Computed values

formula & space group & system & theory & result \\
\hline
IrAgZn4Si2 & P-6m2 & - & DFT-PBEsol & density 8.479 g/cm^3; average nearest-neighbor distance 2.513 Å; lattice constant a 4.161 Å; lattice parameter c 8.069 Å; mean distance between the silver site and the 11 closest atoms 2.678 Å \\
tetragonal Mg2SSe & P-4m2, No. 115 & - & DFT-r2SCAN & density 2.725 g/cm^3; average nearest-neighbor distance 2.488 Å; lattice constant a 4.100 Å; lattice parameter c 5.787 Å; d_min(Mg–any atom) 2.467 Å \\
ScTiV2P2 & I4mm & - & DFT-r2SCAN & density 4.921 g/cm^3; average nearest-neighbor distance 2.536 Å; lattice constant a 3.570 Å; lattice parameter c 13.59 Å; mean distance between the titanium site and the 13 closest atoms 2.902 Å \\
orthorhombic Pt2SO & Fmmm, No. 69 & - & DFT-r2SCAN & density 11.64 g/cm^3; average nearest-neighbor distance 2.174 Å; lattice constant a 6.498 Å; unit cell dimension b 6.605 Å; lattice parameter c 11.65 Å; mean S–neighbor distance (4 nearest neighbors) 2.224 Å \\
tetragonal LiCuHgSnS4 & I-4, No. 82 & - & DFT-r2SCAN & density 4.878 g/cm^3; average nearest-neighbor distance 2.366 Å; lattice constant a 5.658 Å; lattice parameter c 11.02 Å; mean distance between the lithium site and the 4 closest atoms 2.427 Å \\
tetragonal VTa5Pt2 & P-4m2, No. 115 & - & DFT-r2SCAN & density 16.70 g/cm^3; average nearest-neighbor distance 2.625 Å; lattice constant a 5.135 Å; lattice parameter c 5.076 Å; mean distance between the vanadium site and the 14 closest atoms 2.970 Å \\
rhombohedral SbGeSi6 & R3, No. 146 & - & DFT-PBEsol & density 3.821 g/cm^3; average nearest-neighbor distance 2.399 Å; lattice constant a 9.740 Å; lattice parameter c 5.759 Å; mean distance between the antimony site and the 5 closest atoms 2.725 Å \\
CaMg2AsP & P-3m1 & 2 + 2 superlattice & DFT-r2SCAN & density 2.886 g/cm^3; average nearest-neighbor distance 2.690 Å; lattice constant a 4.287 Å; lattice parameter c 14.07 Å; mean As–neighbor distance (7 nearest neighbors) 2.821 Å; mean P–neighbor distance (7 nearest neighbors) 2.787 Å \\
tetragonal Fr2KSbH2F4 & I4/mmm, No. 139 & - & DFT-r2SCAN & density 5.215 g/cm^3; average nearest-neighbor distance 2.460 Å; lattice constant a 6.757 Å; lattice parameter c 9.553 Å; mean distance between the antimony site and the 6 closest atoms 2.187 Å \\
tetragonal CaPb4Se5 & I4/m, No. 87 & - & DFT-r2SCAN & density 7.256 g/cm^3; average nearest-neighbor distance 3.019 Å; lattice constant a 9.710 Å; lattice parameter c 6.135 Å; mean Se–neighbor distance (6 nearest neighbors) 3.070 Å \\
tetragonal Li2ZnGeTe4 & I-4, No. 82 & - & DFT-r2SCAN & density 4.586 g/cm^3; average nearest-neighbor distance 2.650 Å; lattice constant a 6.389 Å; lattice parameter c 11.75 Å; mean distance between the lithium site and the 4 closest atoms 2.771 Å \\
rhombohedral SnTe2 & R-3m, No. 166 & - & r2SCAN+D3(BJ) & density 6.509 g/cm^3; average nearest-neighbor distance 2.965 Å; lattice constant a 4.157 Å; lattice parameter c 19.12 Å; mean distance between the tin site and the 6 closest atoms 2.965 Å \\
orthorhombic NaAgTe & Cmme, No. 67 & - & DFT-PBEsol & density 4.709 g/cm^3; average nearest-neighbor distance 2.802 Å; lattice constant a 7.806 Å; unit cell dimension b 9.483 Å; mean distance between the tellurium site and the 2 closest atoms 2.628 Å \\
cubic HfFe5 & F-43m, No. 216 & uniaxially strained by +1.2% along [110] & DFT-r2SCAN & density 9.452 g/cm^3; average nearest-neighbor distance 2.546 Å; smallest first-neighbour distance of iron 2.408 Å; longest Fe–neighbour distance in the first coordination sphere 2.978 Å; mean ε_trans -0.301 % \\
tetragonal AgSc2In & P4/mmm, No. 123 & - & DFT-r2SCAN & density 6.080 g/cm^3; average nearest-neighbor distance 3.027 Å; lattice constant a 4.930 Å; lattice parameter c 3.514 Å; mean distance between the silver site and the 12 closest atoms 3.180 Å \\
Mg5PdSn & P4/mmm & - & DFT-r2SCAN & density 3.910 g/cm^3; average nearest-neighbor distance 2.812 Å; lattice constant a 4.534 Å; lattice parameter c 7.162 Å; mean distance between the tin site and the 12 closest atoms 3.141 Å \\